formula, space group, system, theory, result
monoclinic Ru₂O₅, "C2/c, #15", "(201̄) slab, O (out of 5 O) termination above half a plane of Ru, 4 O (out of 5 O) and 2 Ru", DFT (r2SCAN), change in distance of the outermost O atoms from the slab midplane on relaxation 0.44 Å
hexagonal strontium hexaaluminate, "P6₃/mmc, #194", "(101̄2) slab, O (out of AlO) termination above half a plane of Al, AlO, O, 3 Al, Al₂O₈, O, 5 O, Sr, Al (out of AlO) and Al₃O₂", DFT (r2SCAN), change in distance of the outermost O atoms from the slab midplane on relaxation -0.72 Å
trigonal NiMn(SeO₄)₂, "P3̄m1, #164", "(101̄2) slab, O termination above 2 O", r²SCAN+U, change in distance of the outermost O atoms from the slab midplane on relaxation -0.67 Å
rhombohedral CoNi₃, "R3̄m, #166", "(101̄1) slab, half a plane of Ni termination above Ni and Co", DFT (r2SCAN), change in distance of the outermost Ni atoms from the slab midplane on relaxation -0.12 Å
tetragonal platinum monoboride, "I4/mmm, #139", "(101) slab, Pt termination above B", DFT (r2SCAN), change in distance of the outermost Pt atoms from the slab midplane on relaxation -0.22 Å
HgCd5O6, C2/m, "(131) surface, ending in HgCd5O6 over HgCd5O6", DFT (r2SCAN), change in distance of the outermost O atoms from the slab midplane on relaxation 0.03 Å; change in distance of the outermost Cd atoms from the slab midplane on relaxation -0.01 Å; change in distance of the outermost Hg atoms from the slab midplane on relaxation 0.17 Å
YPt5Al2, I4/mmm, "(101) surface, ending in half a plane of Y over Pt", DFT (r2SCAN), change in distance of the outermost Y atoms from the slab midplane on relaxation -0.19 Å
tetragonal ordered HgTe₀.₅Se₀.₂₅S₀.₂₅, "I4̄2m, #121", "(102) slab, Hg₄Te₂SeS termination above Hg₄Te₂SeS", r²SCAN+rVV10, change in distance of the outermost Se atoms from the slab midplane on relaxation 0.11 Å; change in distance of the outermost S atoms from the slab midplane on relaxation 0.01 Å; change in distance of the outermost Te atoms from the slab midplane on relaxation 0.28 Å
monoclinic MgTeO₄, "P2/c, #13", "(010) slab, 2 O termination above Mg", DFT (r2SCAN), change in distance of the outermost O atoms from the slab midplane on relaxation 0.04 Å
monoclinic KB₅O₇(OH)₂·H₂O, "P2₁/c, #14", "(001) slab, H termination above O (out of B₂O), O₂H (out of O₃H), half a plane of O, O (out of O₃H), B, B (out of BO), 2 B and O", r²SCAN+rVV10, change in distance of the outermost H atoms from the slab midplane on relaxation -0.09 Å
hexagonal TbCo₃B₂, "P6/mmm, #191", "(0001) slab, half a plane of Co termination above TbB₂", DFT (r2SCAN), change in distance of the outermost Co atoms from the slab midplane on relaxation -0.43 Å
SrCr2(P2O7)2, P-1, "(001) surface, ending in half a plane of SrCr over O", r²SCAN+U, change in distance of the outermost Sr atoms from the slab midplane on relaxation -0.45 Å; change in distance of the outermost Cr atoms from the slab midplane on relaxation -0.66 Å
orthorhombic BaBi₂S₄, "Cmcm, #63", "(130) slab, BaS termination above 2 S", r²SCAN+rVV10, change in distance of the outermost S atoms from the slab midplane on relaxation 0.18 Å; change in distance of the outermost Ba atoms from the slab midplane on relaxation -0.12 Å
6H-perovskite Ba₃BiRu₂O₉, -, "(001) slab, half a plane of Bi termination above O", DFT (r2SCAN), change in distance of the outermost Bi atoms from the slab midplane on relaxation -0.12 Å
tetragonal ordered Mg₀.₅Hg₀.₂₅Zn₀.₂₅Se, "I4̄2m, #121", "(102) slab, Mg₂HgZnSe₄ termination above Mg₂HgZnSe₄", r²SCAN+rVV10, change in distance of the outermost Se atoms from the slab midplane on relaxation 0.17 Å; change in distance of the outermost Mg atoms from the slab midplane on relaxation -0.46 Å; change in distance of the outermost Zn atoms from the slab midplane on relaxation -0.51 Å; change in distance of the outermost Hg atoms from the slab midplane on relaxation -0.52 Å
TaW3, Immm, "(101) surface, ending in half a plane of W over W and Ta", DFT (r2SCAN), change in distance of the outermost W atoms from the slab midplane on relaxation -0.22 Å
Zr5Si3N, P63/mcm, "(0001) surface, ending in half a plane of Zr2N over Zr3Si3", DFT (r2SCAN), change in distance of the outermost Zr atoms from the slab midplane on relaxation -0.01 Å; change in distance of the outermost N atoms from the slab midplane on relaxation -0.39 Å
tetragonal SrPdGe₃, "I4mm, #107", "(100) slab, SrPdGe₃ termination above SrPdGe₃", DFT (r2SCAN), change in distance of the outermost Sr atoms from the slab midplane on relaxation -0.08 Å; change in distance of the outermost Pd atoms from the slab midplane on relaxation -0.21 Å
monoclinic Sb₃O₄Cl, "P2/c, #13", "(210) slab, SbOCl termination above Sb", DFT (r2SCAN), change in distance of the outermost Sb atoms from the slab midplane on relaxation 0.15 Å; change in distance of the outermost Cl atoms from the slab midplane on relaxation 0.06 Å; change in distance of the outermost O atoms from the slab midplane on relaxation -0.09 Å
BaMnB2O5, P21/c, "(001) surface, ending in Mn over O", r²SCAN+U, change in distance of the outermost Mn atoms from the slab midplane on relaxation -0.39 Å
orthorhombic cesium thiocyanate, "Pnma, #62", "(100) slab, S termination above C (out of CsC), N, Cs (out of CsC) and S", r²SCAN+rVV10, change in distance of the outermost S atoms from the slab midplane on relaxation -0.19 Å
Zn(NO3)2·2H2O, P21/c, "(100) surface, ending in O over H", r²SCAN+rVV10, change in distance of the outermost O atoms from the slab midplane on relaxation 0.02 Å
orthorhombic LaIn₂, "Imma, #74", "(011) slab, La termination above In", DFT (r2SCAN), change in distance of the outermost La atoms from the slab midplane on relaxation -0.13 Å
tetragonal Y₅Pt₂Sb, "I4/mcm, #140", "(101) slab, half a plane of Y termination above Y and Pt", DFT (r2SCAN), change in distance of the outermost Y atoms from the slab midplane on relaxation -0.16 Å
ReB2-type tungsten diboride, -, "(101̄0) slab, WB₂ termination above WB₂", DFT (r2SCAN), change in distance of the outermost W atoms from the slab midplane on relaxation -0.22 Å; change in distance of the outermost B atoms from the slab midplane on relaxation -0.23 Å
monoclinic LiNb₁₃O₃₃, "C2/m, #12", "(001) slab, half a plane of LiO₂ termination above Nb", DFT (r2SCAN), change in distance of the outermost O atoms from the slab midplane on relaxation 0.20 Å; change in distance of the outermost Li atoms from the slab midplane on relaxation -0.10 Å
monoclinic CaCuP₂O₇, "P2₁/c, #14", "(001) slab, O termination above Ca", DFT (r2SCAN), change in distance of the outermost O atoms from the slab midplane on relaxation -0.42 Å
trigonal PtAuIn₂, "P3̄m1, #164", "(0001) slab, half a plane of Au termination above In", DFT (r2SCAN), change in distance of the outermost Au atoms from the slab midplane on relaxation -0.12 Å
ScAlGe, Cmcm, "(010) surface, ending in Sc over Ge", DFT (r2SCAN), change in distance of the outermost Sc atoms from the slab midplane on relaxation -0.28 Å
tetragonal Pt₅InP, "P4/mmm, #123", "(101) slab, half a plane of Pt termination above Pt and Pt", DFT (r2SCAN), change in distance of the outermost Pt atoms from the slab midplane on relaxation -0.35 Å
α-SnO, P4/nmm, "(102) surface, ending in SnO over SnO", r²SCAN+rVV10, change in distance of the outermost Sn atoms from the slab midplane on relaxation 0.01 Å; change in distance of the outermost O atoms from the slab midplane on relaxation -0.07 Å
orthorhombic Ti₃CO₂, "Fddd, #70", "(010) slab, Ti termination above TiCO₂", DFT (r2SCAN), change in distance of the outermost Ti atoms from the slab midplane on relaxation -0.24 Å